Relaxed structures from a DFT study of these cases:
- a regular As-As bond with added F near the interface of Al2O3 on As-terminated GaAs(001)
- a regular As-As bond near the interface of Al2O3 on As-terminated GaAs(001)

They can include metastable forms and reference structures, such as a clean host or a free molecule. Learned potentials proposed many of the starting structures, and made any amorphous part.

A periodic cell (Al56As56FGa48H4O78, charge +1), relaxed in r2SCAN:
243
Lattice="11.3358 0 0 0 11.3358 0 -0.0883 -0.3394 31.3893" pbc="T T T"
As 9.626 3.465 0.05
As 3.635 3.515 0.273
As 1.12 6.522 0.271
As 7.549 7.311 0.309
As 0.876 0.404 0.379
H 0.057 5.467 0.526
As 10.332 10.023 0.554
As 4.862 10.157 0.739
As 6.573 0.59 0.918
Ga 8.586 5.285 1.393
Ga 11.172 2.52 1.616
Ga 2.712 5.271 1.687
Ga 5.388 2.677 1.75
Ga 0.043 8.072 1.805
Ga 5.907 8.184 1.873
Ga 2.764 11.023 1.881
Ga 8.585 10.943 2.075
As 7.082 3.976 2.995
As 4.246 6.742 3.038
As 1.324 3.853 3.148
As 9.849 6.682 3.117
As 1.451 9.486 3.242
As 4.133 1.168 3.281
As 9.947 1.165 3.287
As 7.154 9.542 3.447
Ga 5.66 5.333 4.481
Ga 11.281 5.299 4.547
Ga 8.422 2.578 4.561
Ga 2.88 8.075 4.601
Ga 0.013 10.973 4.615
Ga 5.615 11.043 4.65
Ga 2.722 2.55 4.671
Ga 8.56 8.047 4.705
As 7.064 1.125 6.012
As 9.864 3.93 6.017
As 4.24 3.957 5.983
As 1.408 6.687 5.986
As 7.038 6.687 6.032
As 4.225 9.564 6.022
As 9.95 9.553 6.042
As 1.381 1.059 6.062
Ga 5.639 2.535 7.407
Ga 11.274 2.482 7.423
Ga 2.825 5.325 7.433
Ga 0.034 8.13 7.416
Ga 5.656 8.161 7.422
Ga 2.817 10.983 7.448
Ga 8.492 10.999 7.401
Ga 8.465 5.311 7.454
As 4.249 1.094 8.826
As 1.389 3.888 8.826
As 9.912 6.744 8.825
As 7.08 9.582 8.829
As 9.88 1.071 8.862
As 7.052 3.905 8.869
As 4.234 6.758 8.851
As 1.411 9.55 8.853
Ga 2.823 2.493 10.24
Ga 11.303 5.304 10.226
Ga 8.499 8.157 10.236
Ga 5.679 11.03 10.231
Ga 11.301 10.95 10.237
Ga 8.466 2.493 10.278
Ga 5.663 5.358 10.258
Ga 2.826 8.162 10.274
As 1.401 1.039 11.617
As 1.39 6.706 11.647
As 4.27 9.61 11.643
As 7.079 1.072 11.717
As 4.234 3.947 11.655
As 9.856 3.951 11.681
As 7.105 6.748 11.688
As 9.876 9.56 11.688
Ga 11.274 2.444 12.954
Ga 11.249 8.05 13.036
Ga 5.72 8.234 13.035
Ga 2.83 10.994 13.044
Ga 5.697 2.595 13.056
Ga 2.823 5.346 13.089
Ga 8.46 5.34 13.199
Ga 8.494 10.98 13.151
As 4.262 1.156 14.442
As 1.348 3.828 14.367
As 4.326 6.822 14.442
As 1.407 9.449 14.356
As 9.94 1.112 14.476
As 7.048 3.903 14.648
As 9.911 6.741 14.642
As 7.074 9.549 14.589
Ga 0.025 10.877 15.72
Ga 2.981 2.764 15.826
Ga 2.847 8.158 15.845
Ga 11.223 5.055 15.888
Ga 5.739 11.158 15.878
Ga 5.557 5.379 15.991
Ga 8.545 2.454 16.053
Ga 8.575 8.252 16.119
As 2.058 0.578 16.829
As 1.929 6.102 16.967
As 3.807 10.131 17.126
As 9.609 10.187 17.171
As 3.755 4.438 17.431
As 7.049 1.073 17.524
As 10.141 3.599 17.478
As 7.086 6.717 17.507
H 5.943 2.155 17.651
H 1.5 6.395 18.382
F 1.204 0.606 18.585
Al 8.712 5.202 18.599
Al 10.031 9.85 19.466
Al 4.226 10.261 19.545
O 9.739 6.102 19.706
Al 6.387 7.39 19.734
O 10.892 8.323 19.952
O 5.044 8.721 20.006
O 5.305 0.289 20.1
O 8.188 4.32 20.144
O 8.38 10.131 20.109
O 2.221 7.468 20.245
O 2.549 10.29 20.155
O 2.715 1.977 20.265
Al 7.254 0.115 20.361
Al 1.432 0.57 20.432
O 5.469 3.248 20.433
Al 1.177 9.054 20.426
O 5.121 6.251 20.451
O 0.024 10.632 20.509
O 8.235 1.594 20.588
Al 4.427 1.798 20.598
O 0.35 4.621 20.639
O 0.235 1.97 20.687
Al 3.928 7.54 20.721
Al 7.237 3.07 20.837
O 2.842 4.672 20.816
Al 1.543 5.894 20.825
O 7.738 7.737 20.8
Al 9.591 7.414 20.931
Al 1.527 3.255 20.974
Al 9.882 4.751 20.95
Al 4.59 4.697 21.161
Al 9.961 1.661 21.34
Al 7.86 9.21 21.9
O 9.663 3.275 22.097
O 9.6 8.898 22.149
O 7.203 10.9 22.149
O 9.732 6.055 22.189
O 1.059 9.026 22.197
O 1.771 0.604 22.296
O 4.386 1.7 22.362
Al 10.931 10.123 22.409
O 10.109 0.397 22.54
O 1.321 6.349 22.536
O 3.757 7.705 22.455
O 6.994 2.906 22.612
O 1.488 3.435 22.911
O 4.845 4.542 22.872
O 4.169 10.242 22.89
Al 3.403 0.375 23.035
Al 2.067 7.89 23.054
O 6.67 8.503 23.178
Al 4.929 8.803 23.282
Al 5.439 2.593 23.471
Al 8.548 3.063 23.455
Al 1.342 1.785 23.59
Al 1.308 5.045 23.736
Al 7.511 0.217 23.784
Al 9.531 5.934 23.918
O 11.211 10.333 24.208
O 8.622 1.549 24.268
O 6.001 0.931 24.376
O 8.479 4.517 24.39
O 2.739 1.11 24.51
O 8.747 7.394 24.468
Al 10.042 0.407 24.56
O -0.041 1.802 24.625
Al 4.598 5.059 24.611
O 2.757 5.611 24.609
O 8.653 10.403 24.58
O 11.093 5.362 24.666
O 2.062 8.487 24.697
Al 6.73 7.66 24.84
O 4.934 3.316 24.963
O 6.278 5.932 25.044
O 4.918 8.239 24.951
Al 9.112 8.88 25.366
Al 0.777 9.521 25.426
Al 3.482 8.997 25.836
Al 7.494 4.896 25.865
O 4.246 10.591 25.946
Al 5.606 0.361 26.015
Al 2.852 0.543 26.205
O 7.56 8.514 26.279
O 10.725 8.742 26.308
Al -0.024 1.985 26.41
Al 2.732 6.027 26.405
O 1.911 10.344 26.428
O 10.302 0.507 26.514
O 4.15 5.037 26.505
Al 10.817 5.121 26.503
O 8.988 5.629 26.626
Al 4.724 3.38 26.742
O 1.706 1.876 26.825
O 6.991 0.053 26.935
O 4.456 1.509 26.85
O 10.605 3.466 26.978
O 6.551 3.824 26.973
O 1.133 5.608 26.977
O 3.169 7.676 26.989
Al 7.698 8.391 28.006
Al 11.109 8.672 28.128
Al 10.326 0.306 28.286
O 3.753 3.147 28.432
Al 8.832 5.657 28.408
O 7.408 6.725 28.498
Al 1.727 2.359 28.574
O 9.395 8.589 28.632
Al 6.941 0.131 28.653
O 11.202 1.765 28.726
Al 6.814 3.564 28.747
O 10.548 5.512 28.681
O 1.04 7.615 28.7
O 0.188 10.331 28.676
Al 4.442 1.391 28.76
Al 2.96 7.702 28.782
O 8.482 4.018 28.887
Al 1.044 5.734 28.92
O 5.138 -0.246 28.994
O 6.235 1.923 29
O 8.798 0.002 29.123
O 2.659 0.883 29.069
Al 10.539 3.531 29.074
O 2.91 5.89 29.084
O 1.061 3.89 29.156
O 7.095 9.527 29.238
O 4.839 7.78 29.307
O 5.661 4.849 29.411
O 2.946 9.425 29.387
Al 3.903 4.483 29.642
Al 1.75 10.738 29.556
Al 4.766 9.54 29.742
Al 6.101 6.559 29.753
Al 8.79 9.717 29.971
H 6.857 0.421 30.851

A periodic cell (Al56As56FGa48H4O78, net moment 1 μB), relaxed in r2SCAN:
243
Lattice="11.3358 0 0 0 11.3358 0 -0.0883 -0.3394 31.3893" pbc="T T T"
As 9.626 3.49 0.057
As 3.639 3.531 0.276
As 1.117 6.532 0.269
As 7.55 7.325 0.318
As 0.876 0.419 0.391
H 0.055 5.477 0.527
As 10.328 10.038 0.557
As 4.867 10.17 0.752
As 6.577 0.603 0.926
Ga 8.588 5.301 1.403
Ga 11.175 2.532 1.616
Ga 2.715 5.283 1.689
Ga 5.394 2.692 1.752
Ga 0.045 8.086 1.805
Ga 5.911 8.196 1.881
Ga 2.768 11.038 1.887
Ga 8.59 10.954 2.084
As 7.089 3.985 2.999
As 4.254 6.75 3.04
As 1.332 3.861 3.15
As 9.859 6.693 3.12
As 1.46 9.493 3.242
As 4.142 1.18 3.283
As 9.956 1.176 3.291
As 7.162 9.55 3.454
Ga 5.67 5.34 4.485
Ga 8.432 2.587 4.565
Ga 11.293 5.308 4.55
Ga 2.89 8.082 4.604
Ga 0.025 10.982 4.619
Ga 2.732 2.559 4.675
Ga 8.572 8.055 4.711
Ga 5.625 11.052 4.655
As 7.078 1.13 6.013
As 9.881 3.934 6.016
As 4.254 3.961 5.984
As 1.425 6.691 5.987
As 7.054 6.689 6.032
As 4.24 9.567 6.022
As 9.967 9.557 6.042
As 1.4 1.061 6.064
Ga 5.652 2.535 7.412
Ga 11.296 2.488 7.424
Ga 2.843 5.328 7.438
Ga 0.053 8.135 7.42
Ga 5.673 8.162 7.424
Ga 8.51 11.002 7.404
Ga 8.483 5.312 7.457
Ga 2.836 10.982 7.458
As 4.269 1.09 8.83
As 1.415 3.889 8.828
As 9.938 6.741 8.821
As 4.255 6.758 8.849
As 7.1 9.58 8.824
As 9.909 1.069 8.852
As 7.074 3.899 8.864
As 1.432 9.544 8.858
Ga 0.001 5.31 10.234
Ga 8.527 8.154 10.231
Ga -0.003 10.958 10.242
Ga 5.702 11.021 10.239
Ga 2.838 2.482 10.252
Ga 8.495 2.483 10.269
Ga 5.684 5.35 10.255
Ga 2.848 8.152 10.288
As 1.424 1.031 11.633
As 4.268 3.936 11.646
As 4.281 9.61 11.641
As 7.128 1.056 11.702
As 9.888 3.941 11.662
As 1.423 6.694 11.669
As 7.132 6.742 11.671
As 9.906 9.554 11.675
Ga 11.291 2.45 12.968
Ga 5.717 2.546 13.037
Ga -0.03 8.09 13.048
Ga 5.738 8.222 13.015
Ga 2.855 5.305 13.11
Ga 2.869 10.999 13.087
Ga 8.512 5.34 13.172
Ga 8.526 10.954 13.156
As 4.3 1.175 14.419
As 1.43 3.743 14.384
As 4.354 6.814 14.418
As 1.428 9.472 14.399
As 10.012 1.044 14.477
As 7.081 3.909 14.587
As 9.934 6.761 14.615
As 7.08 9.53 14.576
Ga 0.055 5.141 15.785
Ga 2.901 8.17 15.848
Ga 5.681 11.114 15.846
Ga 8.475 2.3 15.923
Ga 5.552 5.322 15.95
Ga 0.176 10.941 15.866
Ga 2.863 2.469 15.957
Ga 8.577 8.253 16.126
As 2.038 6.087 16.958
As 3.745 10.172 17.116
As 9.639 10.159 17.149
As 9.869 3.855 17.165
As 1.921 0.574 17.319
As 3.812 4.34 17.347
As 7.029 1.032 17.477
As 7.022 6.74 17.494
H 5.945 2.139 17.575
F 1.262 3.452 18.399
H 1.565 6.35 18.359
Al 8.596 5.268 18.659
Al 10.012 9.816 19.442
Al 4.199 10.215 19.5
O 9.696 6.082 19.732
Al 6.333 7.368 19.746
O 10.848 8.291 19.967
O 5.003 8.679 20.02
O 5.309 0.233 20.079
O 2.713 1.824 20.129
Al 1.436 3.212 20.057
O 8.167 4.28 20.133
O 8.364 10.102 20.112
O 2.531 10.229 20.179
O 2.166 7.378 20.295
Al 7.23 0.082 20.357
O 0.189 1.877 20.448
O 5.44 3.193 20.4
Al 1.149 8.982 20.431
Al 1.446 0.501 20.504
O 5.075 6.208 20.455
O 0.039 10.588 20.466
O 8.21 1.564 20.56
Al 4.404 1.733 20.556
O 0.296 4.569 20.638
O 2.797 4.561 20.669
Al 3.88 7.498 20.727
Al 7.202 3.03 20.811
O 7.699 7.71 20.802
Al 1.529 5.769 20.939
Al 9.866 4.729 20.974
Al 9.559 7.394 20.95
Al 4.518 4.629 21.105
Al 9.969 1.626 21.275
Al 7.83 9.196 21.889
O 9.658 3.225 22.063
O 7.174 10.887 22.143
O 9.707 6.033 22.211
O 9.564 8.872 22.158
O 1.031 9.003 22.209
O 1.734 0.661 22.32
O 4.359 1.682 22.326
Al 10.901 10.085 22.406
O 10.108 0.369 22.489
O 3.74 7.703 22.461
O 6.965 2.911 22.588
O 1.31 6.334 22.6
O 4.775 4.51 22.836
O 4.12 10.242 22.927
Al 3.369 0.386 23.045
Al 2.059 7.884 23.081
O 6.644 8.501 23.166
O 1.544 3.55 23.349
Al 4.907 8.807 23.276
Al 5.379 2.638 23.422
Al 8.53 3.051 23.418
Al 1.365 1.884 23.634
Al 7.463 0.217 23.774
Al 1.311 5.131 23.909
Al 9.511 5.947 23.947
O 8.596 1.536 24.228
O 11.134 10.276 24.212
O 5.959 0.929 24.369
O 8.471 4.5 24.372
Al 10.011 0.392 24.523
O 2.739 1.099 24.531
O 8.703 7.406 24.47
O -0.069 1.728 24.61
Al 4.567 5.083 24.592
O 8.607 10.408 24.575
O 2.808 5.802 24.653
O 2.055 8.536 24.71
O 11.056 5.495 24.759
Al 6.725 7.669 24.832
O 4.943 3.342 24.949
O 6.255 5.935 25.018
O 4.919 8.263 24.957
Al 9.099 8.896 25.361
Al 0.752 9.537 25.439
Al 7.464 4.881 25.835
Al 3.483 9.001 25.835
Al 5.574 0.37 26.01
O 4.213 10.596 26
Al 2.817 0.549 26.22
O 7.548 8.528 26.286
O 10.703 8.745 26.329
Al -0.057 1.989 26.369
O 10.26 0.521 26.533
O 4.146 5.03 26.517
Al 2.764 6.063 26.455
O 1.849 10.381 26.457
Al 10.799 5.158 26.56
O 8.93 5.62 26.618
Al 4.716 3.381 26.727
O 1.666 1.887 26.831
O 6.957 0.069 26.941
O 4.436 1.527 26.852
O 10.598 3.474 26.981
O 6.541 3.823 26.974
O 1.159 5.607 26.991
O 3.181 7.714 27.025
Al 7.683 8.413 28.009
Al 11.091 8.688 28.14
Al 10.304 0.323 28.295
O 3.744 3.16 28.439
Al 8.796 5.67 28.389
O 7.39 6.75 28.512
Al 1.682 2.369 28.573
O 10.532 5.55 28.607
O 9.376 8.608 28.648
Al 6.918 0.154 28.656
Al 6.801 3.577 28.745
O 1.029 7.632 28.711
O 0.162 10.345 28.702
Al 4.42 1.413 28.76
O 11.175 1.774 28.771
Al 2.947 7.728 28.81
O 8.473 4.033 28.898
Al 1.04 5.746 28.91
O 5.119 -0.22 29.015
O 6.222 1.94 29.009
O 8.772 0.019 29.135
O 2.634 0.904 29.07
Al 10.513 3.53 29.061
O 2.905 5.907 29.087
O 1.03 3.908 29.162
O 7.07 9.541 29.246
O 4.823 7.795 29.341
O 5.658 4.867 29.417
O 2.934 9.446 29.416
Al 3.9 4.495 29.637
Al 1.733 10.757 29.559
Al 6.091 6.577 29.769
Al 4.761 9.561 29.756
Al 8.768 9.734 29.98
H 6.861 0.427 30.859

A periodic cell (Al56As56FGa48H4O78, charge +1), relaxed in r2SCAN:
243
Lattice="11.3358 0 0 0 11.3358 0 -0.0883 -0.3394 31.3893" pbc="T T T"
As 10.123 4.018 0.199
As 3.605 3.544 0.274
As 1.163 6.578 0.275
As 7.516 7.34 0.34
As 0.86 0.412 0.39
H 11.29 5.265 0.374
As 10.307 10.034 0.566
As 4.835 10.163 0.751
As 6.539 0.588 0.935
Ga 8.501 5.411 1.554
Ga 11.273 2.485 1.703
Ga 5.342 2.679 1.748
Ga 2.702 5.297 1.695
Ga 0.039 8.074 1.8
Ga 5.874 8.205 1.9
Ga 2.748 11.033 1.9
Ga 8.557 10.936 2.086
As 7.051 3.962 3.008
As 4.227 6.759 3.06
As 1.354 3.877 3.204
As 9.861 6.728 3.182
As 4.12 1.175 3.299
As 9.909 1.185 3.284
As 1.438 9.491 3.251
As 7.136 9.55 3.472
Ga 5.648 5.355 4.501
Ga 8.412 2.599 4.593
Ga 11.278 5.305 4.594
Ga 2.866 8.089 4.627
Ga 0.008 10.993 4.619
Ga 2.74 2.558 4.718
Ga 5.606 11.056 4.675
Ga 8.551 8.086 4.756
As 7.059 1.135 6.026
As 9.856 3.937 6.039
As 4.253 3.971 6.005
As 1.407 6.699 6.006
As 7.035 6.694 6.044
As 4.216 9.573 6.035
As 1.376 1.067 6.073
As 9.955 9.583 6.061
Ga 5.639 2.541 7.439
Ga 11.274 2.488 7.447
Ga 0.031 8.143 7.441
Ga 5.646 8.165 7.441
Ga 8.491 11.015 7.428
Ga 2.826 5.333 7.458
Ga 8.456 5.319 7.483
Ga 2.808 10.985 7.474
As 4.243 1.098 8.833
As 1.393 3.894 8.832
As 9.913 6.747 8.833
As 7.079 9.584 8.826
As 9.89 1.073 8.87
As 7.052 3.906 8.885
As 4.233 6.761 8.862
As 1.411 9.549 8.874
Ga 8.496 8.158 10.245
Ga 5.68 11.028 10.241
Ga 2.812 2.491 10.264
Ga 8.476 2.487 10.289
Ga -0.024 5.311 10.252
Ga 5.651 5.352 10.28
Ga 2.823 8.155 10.309
Ga -0.028 10.957 10.267
As 1.407 1.033 11.638
As 4.27 9.614 11.638
As 7.095 1.063 11.703
As 4.224 3.939 11.656
As 9.874 3.931 11.677
As 1.397 6.696 11.679
As 7.111 6.738 11.676
As 9.879 9.551 11.686
Ga 11.287 2.444 12.999
Ga 5.687 2.558 13.044
Ga 5.713 8.216 13.021
Ga 2.808 5.304 13.141
Ga 11.261 8.075 13.073
Ga 2.863 11.006 13.086
Ga 8.481 5.327 13.182
Ga 8.502 10.964 13.158
As 4.271 1.186 14.423
As 1.374 3.763 14.426
As 4.314 6.832 14.41
As 1.415 9.476 14.371
As 9.929 1.084 14.494
As 7.041 3.903 14.575
As 9.93 6.705 14.627
As 7.046 9.553 14.569
Ga 0.196 11.036 15.789
Ga 11.245 5.02 15.928
Ga 5.532 5.341 15.918
Ga 2.844 8.157 15.859
Ga 5.645 11.123 15.858
Ga 8.484 2.446 15.995
Ga 2.847 2.501 15.969
Ga 8.5 8.176 16.066
As 1.981 6.067 16.947
As 9.908 9.844 17.087
As 3.712 10.168 17.104
As 1.894 0.594 17.318
As 3.816 4.372 17.335
As 10.025 3.576 17.434
As 7.074 0.978 17.451
As 7.031 6.695 17.473
H 6.021 2.071 17.694
F 1.434 3.487 18.426
H 1.603 6.38 18.366
Al 8.655 5.186 18.577
Al 10.044 9.813 19.441
Al 4.219 10.202 19.478
O 9.704 6.072 19.672
Al 6.355 7.348 19.712
O 10.876 8.283 19.953
O 5.023 8.666 19.993
O 5.331 0.216 20.059
O 2.745 1.804 20.131
Al 1.473 3.209 20.077
O 8.154 4.304 20.13
O 8.405 10.11 20.062
O 2.555 10.223 20.169
Al 7.256 0.075 20.306
O 2.192 7.376 20.285
O 5.457 3.178 20.388
O 5.104 6.195 20.443
Al 1.179 8.973 20.412
O 0.062 10.585 20.443
Al 1.478 0.493 20.495
O 8.227 1.559 20.533
Al 4.433 1.714 20.547
O 0.233 1.872 20.459
O 0.32 4.567 20.631
O 2.823 4.56 20.69
Al 3.908 7.483 20.708
Al 7.222 3.027 20.789
O 7.717 7.717 20.764
Al 9.875 4.718 20.914
Al 1.548 5.77 20.921
Al 9.57 7.375 20.896
Al 4.546 4.618 21.091
Al 9.992 1.623 21.242
Al 7.851 9.181 21.863
O 9.676 3.218 22.031
O 9.582 8.861 22.127
O 7.197 10.869 22.104
O 9.719 6.024 22.161
O 1.055 9.005 22.191
O 1.761 0.636 22.316
O 4.385 1.661 22.319
O 3.769 7.69 22.445
Al 10.917 10.071 22.38
O 10.128 0.36 22.465
O 6.984 2.892 22.569
O 1.333 6.338 22.586
O 4.803 4.489 22.826
Al 3.395 0.371 23.04
O 4.136 10.221 22.956
Al 2.086 7.888 23.058
O 6.675 8.482 23.15
O 1.568 3.535 23.342
Al 4.939 8.786 23.258
Al 5.401 2.632 23.4
Al 8.551 3.039 23.383
Al 1.389 1.867 23.609
Al 7.474 0.204 23.737
Al 1.337 5.123 23.875
Al 9.529 5.936 23.889
O 8.611 1.524 24.2
O 11.137 10.251 24.194
O 8.498 4.488 24.346
O 5.975 0.902 24.356
Al 10.021 0.378 24.471
O 2.759 1.091 24.526
O 8.73 7.385 24.456
O -0.05 1.705 24.582
Al 4.592 5.065 24.571
O 2.835 5.784 24.635
O 8.616 10.398 24.552
O 11.071 5.484 24.719
O 2.084 8.531 24.698
Al 6.759 7.649 24.812
O 4.987 3.33 24.94
O 4.956 8.242 24.943
O 6.276 5.918 25.005
Al 9.125 8.887 25.332
Al 0.771 9.53 25.418
Al 7.484 4.858 25.801
Al 3.524 8.966 25.808
Al 5.585 0.342 25.991
O 4.212 10.574 26.011
Al 2.82 0.528 26.206
Al -0.036 1.97 26.328
O 7.582 8.502 26.276
O 10.723 8.733 26.314
Al 2.782 6.047 26.428
O 10.269 0.527 26.532
O 4.157 5.005 26.515
Al 10.811 5.154 26.5
O 1.825 10.391 26.462
O 8.943 5.582 26.614
Al 4.741 3.361 26.709
O 4.455 1.51 26.846
O 1.672 1.872 26.833
O 6.961 0.042 26.934
O 10.63 3.466 26.954
O 6.572 3.813 26.97
O 1.164 5.606 26.96
O 3.198 7.696 27.013
Al 7.713 8.391 27.997
Al 11.11 8.691 28.116
Al 10.311 0.331 28.287
O 3.752 3.138 28.441
Al 8.807 5.629 28.379
O 7.423 6.729 28.532
Al 6.928 0.127 28.645
Al 1.714 2.364 28.564
O 10.543 5.521 28.598
O 9.401 8.604 28.642
Al 4.436 1.393 28.744
Al 6.826 3.553 28.729
O 1.035 7.618 28.697
O 0.163 10.346 28.708
O 11.16 1.786 28.802
Al 2.955 7.714 28.799
Al 10.543 3.538 28.93
O 8.52 3.974 28.925
Al 1.054 5.737 28.861
O 5.132 -0.238 29.02
O 6.242 1.922 29.011
O 8.781 0.032 29.143
O 2.646 0.893 29.076
O 1.047 3.906 29.127
O 2.912 5.892 29.079
O 7.099 9.525 29.235
O 4.835 7.782 29.337
O 5.681 4.844 29.415
O 2.935 9.433 29.408
Al 1.739 10.748 29.542
Al 3.913 4.483 29.623
Al 6.1 6.56 29.764
Al 4.756 9.546 29.75
Al 8.793 9.736 29.957
H 6.825 0.405 30.867

A periodic cell (Al56As56FGa48H4O78, charge -1), relaxed in r2SCAN:
243
Lattice="11.3358 0 0 0 11.3358 0 -0.0883 -0.3394 31.3893" pbc="T T T"
As 9.64 3.466 0.067
As 3.657 3.513 0.266
As 1.152 6.525 0.277
As 7.57 7.313 0.29
As 0.901 0.404 0.381
H 0.091 5.47 0.539
As 10.352 10.022 0.536
As 4.894 10.152 0.736
As 6.607 0.588 0.908
Ga 8.619 5.292 1.402
Ga 11.211 2.519 1.615
Ga 5.428 2.683 1.736
Ga 2.752 5.271 1.69
Ga 0.08 8.079 1.805
Ga 5.947 8.185 1.872
Ga 2.804 11.026 1.876
Ga 8.628 10.943 2.072
As 7.127 3.97 2.993
As 4.3 6.734 3.035
As 1.372 3.846 3.147
As 9.898 6.682 3.114
As 1.503 9.482 3.236
As 4.187 1.167 3.269
As 9.999 1.159 3.286
As 7.206 9.537 3.441
Ga 0.004 5.297 4.55
Ga 5.718 5.327 4.489
Ga 8.482 2.575 4.566
Ga 2.94 8.071 4.601
Ga 0.077 10.972 4.621
Ga 5.677 11.043 4.65
Ga 2.786 2.548 4.67
Ga 8.618 8.047 4.708
As 7.135 1.113 6.01
As 4.309 3.943 5.983
As 9.936 3.92 6.013
As 1.48 6.675 5.981
As 7.11 6.675 6.027
As 10.024 9.54 6.038
As 4.3 9.552 6.014
As 1.465 1.047 6.057
Ga 0.033 2.477 7.422
Ga 5.716 2.521 7.418
Ga 2.903 5.314 7.442
Ga 0.115 8.12 7.424
Ga 5.737 8.151 7.428
Ga 8.577 10.989 7.41
Ga 8.545 5.304 7.461
Ga 2.907 10.97 7.458
As 4.345 1.068 8.833
As 9.995 1.05 8.841
As 1.483 3.872 8.832
As 4.325 6.741 8.844
As 10.005 6.726 8.824
As 1.508 9.53 8.848
As 7.174 9.562 8.826
As 7.144 3.885 8.86
Ga 0.067 5.294 10.249
Ga 2.917 2.463 10.26
Ga 8.591 2.475 10.257
Ga 5.756 5.337 10.262
Ga 2.923 8.139 10.288
Ga 8.605 8.144 10.25
Ga 0.085 10.942 10.251
Ga 5.792 11.009 10.257
As 1.51 1.013 11.644
As 4.352 3.907 11.642
As 4.367 9.585 11.639
As 7.255 1.042 11.689
As 9.961 3.921 11.675
As 1.495 6.687 11.661
As 7.217 6.715 11.676
As 10.006 9.54 11.681
Ga 0.032 2.423 12.991
Ga 5.864 2.55 13.018
Ga 5.83 8.202 13.024
Ga 2.917 5.279 13.091
Ga 0.049 8.064 13.079
Ga 2.967 10.975 13.099
Ga 8.582 5.316 13.212
Ga 8.672 10.97 13.179
As 4.475 1.143 14.36
As 1.477 3.759 14.382
As 4.436 6.751 14.384
As 1.512 9.458 14.413
As 7.226 9.511 14.536
As 10.122 1.057 14.558
As 7.178 3.864 14.634
As 10.034 6.712 14.643
Ga 3.001 2.453 15.814
Ga 3.003 8.108 15.799
Ga 5.876 11.093 15.818
Ga 0.016 5.022 15.9
Ga 5.616 5.291 15.959
Ga 0.341 10.954 15.952
Ga 8.673 2.417 16.074
Ga 8.679 8.228 16.121
As 2.084 6.036 16.936
As 3.985 10.051 16.995
As 9.73 10.146 17.138
As 2.288 0.541 17.201
As 3.838 4.285 17.337
As 7.126 1.034 17.508
As 10.179 3.651 17.511
As 7.066 6.74 17.471
H 6.012 2.11 17.599
H 1.705 6.338 18.365
Al 8.664 5.22 18.572
F 0.392 0.825 18.859
Al 4.108 10.277 19.407
Al 9.979 9.901 19.461
O 9.659 6.116 19.713
Al 6.302 7.422 19.686
O 5.187 0.309 20.039
O 10.814 8.343 19.967
O 4.961 8.754 20.002
O 8.11 4.322 20.118
O 8.316 10.157 20.11
O 2.426 10.301 20.074
Al 7.157 0.138 20.278
O 2.568 2.022 20.281
O 2.139 7.495 20.262
Al 1.226 0.634 20.377
O 5.37 3.255 20.431
O 5.042 6.273 20.425
Al 1.093 9.086 20.447
Al 4.294 1.806 20.542
O 8.134 1.609 20.618
O 11.232 10.616 20.641
O 0.263 4.655 20.676
Al 3.854 7.571 20.703
Al 7.141 3.09 20.829
O 2.755 4.708 20.818
Al 1.457 5.929 20.827
O 7.649 7.761 20.769
Al 9.788 4.765 20.948
Al 9.506 7.438 20.917
O 0.139 2.043 20.977
Al 1.444 3.299 21.019
Al 4.504 4.72 21.133
Al 9.832 1.679 21.413
Al 7.777 9.244 21.845
O 9.52 3.319 22.125
O 7.085 10.914 22.114
O 9.642 6.077 22.185
O 9.495 8.895 22.172
O 0.983 9.027 22.228
O 1.691 0.569 22.291
O 4.299 1.691 22.326
O 3.702 7.711 22.449
Al 10.828 10.118 22.415
O 9.944 0.382 22.595
O 6.885 2.942 22.616
O 1.261 6.369 22.551
O 4.751 4.573 22.856
Al 3.311 0.373 23.004
O 1.466 3.47 22.959
O 4.071 10.233 22.987
Al 2.016 7.908 23.053
O 6.618 8.512 23.169
Al 4.878 8.801 23.268
Al 5.331 2.593 23.445
Al 1.259 1.788 23.533
Al 8.42 3.099 23.474
Al 7.43 0.237 23.737
Al 1.265 5.07 23.743
Al 9.474 5.952 23.906
O 11.091 10.315 24.227
O 8.514 1.585 24.29
O 5.919 0.937 24.36
O 8.419 4.548 24.416
Al 9.938 0.424 24.543
O 2.666 1.131 24.491
O 8.696 7.402 24.489
O 11.221 1.798 24.596
Al 4.542 5.081 24.593
O 2.706 5.646 24.623
O 8.546 10.434 24.596
O 11.037 5.379 24.665
O 2.006 8.493 24.708
Al 6.689 7.682 24.828
O 4.878 3.338 24.949
O 4.873 8.246 24.948
O 6.225 5.955 25.051
Al 9.064 8.914 25.346
Al 0.717 9.532 25.416
Al 3.439 9.004 25.814
Al 7.445 4.934 25.879
Al 5.552 0.367 25.999
O 4.186 10.598 25.981
Al 2.791 0.558 26.176
O 7.515 8.533 26.281
O 10.672 8.753 26.32
Al -0.075 1.999 26.365
Al 2.684 6.046 26.409
O 1.832 10.378 26.417
O 10.238 0.541 26.526
O 4.099 5.051 26.508
Al 10.771 5.125 26.48
Al 4.679 3.395 26.725
O 8.959 5.636 26.654
O 4.409 1.527 26.836
O 1.645 1.888 26.817
O 6.93 0.072 26.937
O 10.582 3.476 26.985
O 6.505 3.845 26.973
O 1.076 5.633 26.984
O 3.126 7.696 26.991
Al 7.668 8.399 27.999
Al 11.07 8.689 28.127
Al 10.289 0.329 28.291
O 3.728 3.161 28.423
Al 8.802 5.661 28.433
O 7.375 6.733 28.495
Al 1.666 2.358 28.563
O 9.359 8.595 28.642
Al 6.901 0.148 28.651
Al 4.404 1.406 28.741
Al 6.77 3.577 28.741
O 10.511 5.509 28.744
O 1 7.632 28.711
O 0.151 10.348 28.68
O 11.164 1.776 28.77
Al 2.926 7.716 28.781
O 8.437 4.023 28.907
Al 1.006 5.746 28.921
O 5.103 -0.226 29.008
O 6.2 1.936 28.997
O 8.759 0.004 29.125
O 2.621 0.898 29.054
Al 10.518 3.545 29.098
O 2.875 5.902 29.071
O 1.043 3.9 29.158
O 7.053 9.529 29.235
O 4.809 7.782 29.315
O 5.627 4.866 29.412
O 2.926 9.436 29.389
Al 1.725 10.747 29.542
Al 3.869 4.493 29.626
Al 4.754 9.547 29.737
Al 6.078 6.569 29.755
Al 8.752 9.718 29.978
H 6.892 0.408 30.839
